1. perovskite SrTiO3 with 4 Ba for Sr in 8 formula units, one quasi-random cell, (001) film at +3% biaxial strain, space group Ama2: r²SCAN+rVV10 (remark: not checked against measurements; for one orientation of the dopants) Ba effective coordination number 11.7, Δr_max(Ba) from the ideal site 0.14 angstrom, average Ti–ligand bond length 1.926 angstrom, minimum Ti bond distance d_min 1.839 angstrom, Ti effective coordination number 4.9, Δr_max(Ti) from the ideal site 0.27 angstrom
2. Rh [Fm-3m], free-standing 0.95 nm thick (100) film, 5 atomic layers, 300 K, current along [011]: r2SCAN meta-GGA (remark: not checked against measurements) ballistic conductance per width G/W at -0.2 eV relative to the Fermi level 23.0 G₀/nm, ballistic conductance per width G/W at -0.1 eV relative to the Fermi level 21.9 G₀/nm, ballistic conductance per width G/W at +0.1 eV relative to the Fermi level 22.9 G₀/nm, ballistic conductance per width G/W at +0.2 eV relative to the Fermi level 23.0 G₀/nm
3. Ag2Na [Fd-3m], r2SCAN-relaxed structure: HSE06 + Boltzmann transport with a constant relaxation time (remark: the same calculation in r2SCAN missed its lab check on Hall coefficients for a constant mean free path) ordinary low-field Hall coefficient R_H at 295 K (negative for electrons) -1.43 ×10⁻¹⁰ m³/C
4. 1.56 at.% Tl-substituted Si (Fd-3m, impurity density 7.7×10²⁰ cm⁻³), periodically doped with neutral impurities, r2SCAN cell parameters from before doping, excluding SOC: TASK on r²SCAN geometries (remark: the same calculation in HSE06 missed its lab check) calculated band-gap change ΔE_g for jellium hole doping of the pure host to the same carrier concentration 0.017 eV, hole optical effective mass (undoped host, same hole concentration, jellium background) 0.333 m0, unscreened plasma energy of the undoped host at the same hole concentration with a jellium background 1.79 eV
5. dissociation of adsorbed CH3CH2CH2CH into adsorbed CH3CH2CH2C and H on the Al/Ir-terminated IrAl(110) surface: harmonic transition-state theory on optB88-vdW//rev-vdW-DF2 (remark: the same calculation in rev-vdW-DF2 missed its lab check on barriers) log10(k_f/s⁻¹) at 200 °C 7.9, log10(k_f/s⁻¹) at 300 °C 8.9, log10(k_f/s⁻¹) at 400 °C 9.6, log10 of the site-normalized backward rate constant in s⁻¹ at unit coverages, 300 °C 3.2
6. pristine Mo(110), bis(tert-butylimido)bis(dimethylamido)molybdenum adsorbed on a full inhibitor layer of butylphosphonic acid (bound by BuPO3H2 → PC4H10O3* + ½ H2; 5.9 per nm²), A = 1.54 nm², P = 10 Pa: transition-state theory on rev-vdW-DF2//r²SCAN+rVV10 (remark: not checked against measurements; with estimated vibrations) log10 of the equilibrium fractional coverage by the intact molecule at 250 °C, ignoring reactions -11.7
7. H3O⁺-mediated Si–N hydrolysis in the SiN_x cluster model Si(OH)3-NH2 in aqueous acid, explicit solvation by 2 further H2O, 1 mol dm⁻³ etchant, by an associative mechanism: ωB97M-V/C-PCM//B3LYP-D4 (remark: this method missed its lab check) free energy of the pre-reaction complex with respect to the isolated reactants at 25 °C -30.7 kJ mol⁻¹, Gibbs free energy of the first transition state (Si-O bond formation) relative to the separated reactants at 25 °C -27.5 kJ mol⁻¹, Gibbs free energy of the intermediate (adduct) relative to the separated reactants at 25 °C -36.7 kJ mol⁻¹, Gibbs energy change from the separated reactants to transition state 2 (Si–N bond scission accompanied by 4 hydrogen transfers) at 25 °C -1.2 kJ mol⁻¹, free energy of the product complex with respect to the isolated reactants at 25 °C -98.4 kJ mol⁻¹
8. gaseous HfCl(OH), name: chloro(hydroxo)hafnium: CCSD(T)//ωB97X-D3(BJ) (remark: not checked against measurements; the spin-orbit correction may lower a closed shell slightly too much) vertical IE 7.69 eV, adiabatic IP 7.23 eV, VEA 0.58 eV, EA_ad 0.72 eV
9. Ca-Hf co-doped wurtzite GaN with 16.7% Ca and 16.7% Hf on the cation sites, (0001) film, 0% biaxial strain, one Ga32Ca8Hf8N48 SQS: r2SCAN meta-GGA (remark: not checked against measurements) stiffened longitudinal acoustic velocity along c 6.14 km s⁻¹
10. process e⁻ + GaH(NH2) → GaH⁻ + NH2 (DEA, gas phase): B2GP-PLYP-D3(BJ)//ωB97X-D3(BJ) (remark: not checked against measurements) thermochemical threshold at 0 K 2.15 eV
11. (101) face of alpha-cristobalite SiO2 carrying 4.9 hydroxyls per square nanometre as single silanols, O atom (in Cl3H2HfO3Zr; bonded to H and Hf; accepting an H bond from O) of the adsorbed product of the step Hf-O-H* + ZrCl4 → Hf-O-ZrCl3* + HCl (earlier: HfCl4 binds at O-H and loses Cl as HCl, then H2O replaces the grafted group's Cl with OH, releasing HCl (three times)), areal coverage of 0.61 per square nanometer: HSE06 ΔSCF on r²SCAN+rVV10 geometries (remark: not checked against measurements; the product may have lower forms) O 1s BE shift from O with 2 bonded H neighbors in H2O vapor -1.72 eV
12. amorphous InGaZnO4, O atom (bonded to 3 In and 1 Ga; to 3 In without the defect; 2.74 Å from the defect) at interstitial H (charge -1; as H on metal; nearest metals Ga at 1.8 Å, In at 1.9 Å, Ga at 2.7 Å, Zn at 3.0 Å and In at 3.1 Å): LAK on r²SCAN geometries (remark: such values missed their lab check; a learned potential made the glass; usually not the lowest form at this charge; the sign means little, as η is near 1) nuclear quadrupole coupling constant C_Q of ¹⁷O 3.27 MHz
13. the aqueous conversion of [Hf(O2)(OH)4(H2O)]²⁻ (pentagonal bipyramidal, singlet, ligand bound by 2 O) to [Hf(HO2)(OH)5]²⁻ (octahedral, singlet, ligand bound by 1 O, protonated at O), balanced by liquid water; ligand, in any protonation state: peroxide: ωB97M-V/SMD//B3LYP-D4 with 12 explicit outer waters and a learned potential's vibrations (remark: not checked against measurements; unsure by about 10 kJ/mol) standard Gibbs energy change at 25 °C 18.0 kJ mol⁻¹
14. SiF3–OSi(OH)3 + H2O (aqueous Si–O cleavage assisted by H2SO4, SiO2 cluster model), 3 extra explicit H2O, [preassociated etchant] = 1 M, associative mechanism: ωB97M-V/SMD//B3LYP-D4 (remark: this method missed its lab check; no saddle was found, so a constrained structure stands in for it) Gibbs free energy of the first transition state (Si-O bond formation) relative to the separated reactants at 25 °C 25.6 kJ mol⁻¹
15. cubic yttrium sesquioxide [Ia-3], S_O: r²SCAN with HSE06 band edges (remark: a further charge may be stable) upper limit of the stable charge-state range 6 e, lowest stable defect charge state 0.00 e
16. non-crystalline In–Ga–Zn oxide with [In]:[Ga]:[Zn] = 1:1:2, Ga atom (neighbours O at 1.78, 1.80 and 1.81 Å; nearest metal In at 2.99 Å; 1.8 Å from the defect) at an O vacancy (charge +1; the missing O was bonded to 1 In and 2 Ga; nearest metals Ga at 1.8 Å, Ga at 1.8 Å, In at 2.3 Å, Zn at 3.1 Å and Ga at 3.4 Å): r2SCAN meta-GGA (remark: a learned potential made the glass; this form is never the stable one in HSE06) site-projected s spin magnetisation (PAW sphere) 0.023 electrons, p component of the local spin magnetization in the PAW sphere 0.053 electrons, d-orbital spin population in the atom's PAW sphere 0.016 electrons
17. bare Si(001) slab with the (2×1) reconstruction, band of the Ge-Si stretch of SiH2 bonded to C and Ge (mixed with the motion of the slab's own bonds; one mode per cell) at the reacting site after the step SiH3CH3(g) → SiH2CH3* + H* (at the two atoms of one dimer (bare Si and bare Ge)), 2.4 nm² per periodic cell: rev-vdW-DF2 (remark: not checked against measurements; the product may have lower forms) infrared intensity per cell for polarization perpendicular to the surface 0.0 km/mol
18. SiClN(CH3)2* dissociation to SiN(CH3)2* + Cl* on Si-terminated PtSi(011) (cell axes ordered b < a < c): optB88-vdW//rev-vdW-DF2 (remark: not checked against measurements) ΔE_r (each adsorbed species calculated separately) -0.21 eV
19. non-crystalline In–Ga–Zn oxide with [In]:[Ga]:[Zn] = 10:1:1, O atom (bonded to 3 In; 3.22 Å from the defect) at an O vacancy holding one H (charge -1; as H on metal; the missing O was bonded to 2 In and 1 Ga; nearest metals Ga at 2.0 Å, In at 2.7 Å, In at 3.0 Å, In at 3.1 Å and In at 3.4 Å): r2SCAN meta-GGA (remark: such values missed their lab check; a learned potential made the glass; it may ionize in a larger cell; metals trap two of the electrons, and in HSE06 such forms are almost never as stable as charge +1; includes a lasting rearrangement of the glass) nuclear quadrupole coupling constant C_Q of ¹⁷O 3.97 MHz, EFG asymmetry parameter η 0.76
20. amorphous In-Ga oxide (In:Ga = 1:1), In atom (neighbours O at 2.13, 2.13, 2.21, 2.21 and 2.30 Å; nearest metal Ga at 3.12 Å; 4.55 Å from the defect) at an O vacancy (charge +1; the missing O was bonded to 3 Ga; nearest metals Ga at 1.8 Å, Ga at 2.5 Å, Ga at 2.7 Å, In at 3.0 Å and Ga at 3.3 Å): HSE06 on r²SCAN geometries (remark: a learned potential made the glass; it may ionize in a larger cell; this form is never the stable one in HSE06) site-projected s spin magnetisation (PAW sphere) 0.004 electrons, p component of the local spin magnetization in the PAW sphere 0.001 electrons, d-orbital spin population in the atom's PAW sphere 0.000 electrons
21. Ta(NH2)I3* → Ta(HI)(NH)I2* on the N-terminated ε-TaN(10-11) surface: rev-vdW-DF2 (remark: this method puts whole depositions too far uphill) ΔE_r (each adsorbed species calculated separately) 1.47 eV
22. carborundum [P63mc], interstitial Si at the C core of the basal 90° Shockley partial, 4H polytype, Burgers vector 1/3⟨1-100⟩, line along ⟨11-20⟩, glide plane (0001), core structure: glide set, with the double-period reconstruction, one defect per 12.3 Å of line: HSE06 on r²SCAN geometries (remark: not checked against measurements) equilibrium charge state q at the dislocation core for E_F = E_VBM + E_g/2 1 e, stable q (bulk site, E_F − E_V = E_g/2) 2 e, (+2/+1) transition level above the bulk valence band maximum for the defect at the dislocation core 0.99 eV, (+1/0) transition level above the bulk valence band maximum for the defect at the dislocation core 1.68 eV, (0/-1) transition level above the bulk valence band maximum for the defect at the dislocation core 2.22 eV, (-1/-2) transition level above the bulk valence band maximum for the defect at the dislocation core 2.56 eV
23. reaction SiH3Cl* → SiH2Cl* + H* on Si-terminated CoSi2(111) precovered with 5.4 SiCl per nm², slab cell with a surface area of 1.12 nm²: rev-vdW-DF2 (remark: this method missed its lab check on clean surfaces' barriers; DFT didn't follow the whole path) intrinsic activation energy of the surface step, from the adsorbed reactant 0.66 eV, transition-state energy relative to the separately adsorbed products 1.28 eV
24. Al7BN8 [Cm], C on N's site, an ordered alloy, on the 2a site with 1 B + 3 Al neighbours at a mean 1.83 Å: r²SCAN with HSE06 band edges (remark: a further charge may be stable; this method missed its lab check) upper limit of the stable charge-state range 3 e, lowest stable defect charge state -1 e
25. bare W(110), reaction [CHO2]* + MoCl5 → Cl* + [CHO2]MoCl4* at a full inhibitor layer of HCOOH (bound by HCOOH → CHO2* + ½ H2; 7.4 per nm²), less one molecule per cell,, 1.48 nm² cell: r²SCAN+rVV10 (remark: not checked against measurements) transition-state energy referenced to the reactants at infinite separation -1.15 eV, E_a from the adsorbed state 1.16 eV, E(adsorbed products) − E(separated reactants) -1.95 eV
26. freestanding (100)-oriented tetragonal ZrO2 (P42/nmc) thin film with a thickness of 4 cation layers, pristine surface, indexed using lattice parameters 3.6, 3.6 and 5.2 Å: r²SCAN+rVV10 (remark: not checked against measurements; the film left that phase as it relaxed, and what it became depends on the search) excess normal force per unit width per face along the 5.20 Å cell edge (positive in tension) -3.60 N/m, excess stress per surface transverse to the 5.20 Å cell edge (positive values tensile) 6.60 N/m, absolute in-plane excess shear stress per surface parallel to the 5.20 Å cell edge 0.02 N/m
27. Cl-covered Si0.5Ge0.5(001)-2×1, strained to the lattice of Si (−2.0%), reaction SiH4(g) + Cl* → H* + SiH3Cl(g) (exchange with a surface group; the two bonds swap partners) at a surface Si atom, 2.36 nm² cell: HSE06-D3(BJ)//r²SCAN+rVV10 (remark: not checked against measurements; one random arrangement of the alloy) E_ads before reaction (negative = bound) -0.18 eV, reaction energy from separated reactants to separated products 0.03 eV, E(adsorbed products) − E(separated reactants), before desorption -0.12 eV, energy cost of desorbing the gaseous product from the surface 0.14 eV
28. non-crystalline In–Ga–Zn oxide with [In]:[Ga]:[Zn] = 2:2:1, O atom (neighbours Ga at 1.88 Å (which has 4 O), In at 2.09 Å (5 O), In at 2.18 Å (6 O)), quenched structure 1, no defects: LAK ΔSCF on r²SCAN geometries (remark: not checked against measurements; a learned potential made the glass) O 1s core-level shift (CLS) from the mean O binding energy in the pristine film 0.22 eV
29. amorphous Ta2O5 with 4.7 OH per nm², reaction O-H* + Hf(NMe2)4 → O-Hf(NMe2)3* + HNMe2 (Hf(NMe2)4 = tetrakis(dimethylamido)hafnium) at a full inhibitor layer of acetic acid (bound by AcOH + OH* → C2H3O2* + H2O; 3.9 per nm²), less one molecule per cell,, 1.27 nm² cell, gas at 10 Pa: transition-state theory on r²SCAN+rVV10 (remark: not checked against measurements; from a constrained structure, not a true saddle; one patch of a glass that a learned potential made; the separated products may be too high; the slab has a lower form; with estimated vibrations) log10 of the site-normalized net reaction rate in s⁻¹ at 150 °C, with competing channels neglected 4.1, log10 of the site-normalized net reaction rate in s⁻¹ at 250 °C, with competing channels neglected 4.1, log10 of the site-normalized net reaction rate in s⁻¹ at 350 °C, with competing channels neglected 3.9
30. reaction Ru(acac)2(CO)2(g) + 19/3 O3(g) → Ru(s) + 6 CO2(g) + 6 CO(g) + 7 H2O(g), acac: acetylacetonate: optB88-vdW//rev-vdW-DF2 (remark: this method missed its lab check, putting depositions too far uphill) ΔE_elec of reaction -40.71 eV, Gibbs free energy change at 200 °C for gaseous reactants and products each at 1 bar -49.19 eV, Gibbs free energy change at 300 °C for gaseous reactants and products each at 1 bar -50.90 eV, Gibbs free energy change at 400 °C for gaseous reactants and products each at 1 bar -52.59 eV
31. the gas-phase dissociative electron attachment e⁻ + CO → C + O⁻: B2GP-PLYP-D3(BJ)//ωB97X-D3(BJ) (remark: not checked against measurements) thermochemical threshold at 0 K 9.56 eV
32. amorphous Al2O3 with 7.2 OH/nm², reaction O-H* + MoCl5 → O-MoCl4* + HCl at a full inhibitor layer of iodoethane (bound by EtI + H* → C2H5* + HI; 4.5 per nm²), less one molecule per cell,, A = 1.11 nm², P = 10 Pa: transition-state theory on HSE06-D3(BJ)//r²SCAN+rVV10 (remark: not checked against measurements; one patch of a glass that a learned potential made; the slab has a lower form; with estimated vibrations) log10 of the site-normalized net reaction rate in s⁻¹ at 250 °C, with competing channels neglected 0.8, log10 of the site-normalized net reaction rate in s⁻¹ at 400 °C, with competing channels neglected 0.3, log10 of the site-normalized net reaction rate in s⁻¹ at 550 °C, with competing channels neglected 0.1